When Ce₆WO₁₂ (#148) is calculated with r²SCAN+U, the density of states at the Fermi level is 0.96 per eV per atom.